Simulation summary

CdZn2Se2Te (space group P3m1) was studied in r2SCAN, where its average volume per atom equals 26.6 Å³/atom.

Within r2SCAN, RhCu2 (space group I4/mmm) is found to have a ρλ perpendicular to the c-axis of 5.989 10⁻¹⁶ Ω m² and a bulk resistivity × MFP, c direction of 12.27 10⁻¹⁶ Ω m².

Y4Se3S3 (space group Pmc21) was studied in PBEsol (remark: without LO-TO splitting), where its maximum zone-center phonon frequency (no LO-TO splitting) equals 308 1/cm.

Within PET-OMat-S (machine-learned potential), Ta8Ga (space group I4/mmm) is found to have an average volume per atom of 18.0 Å³/atom.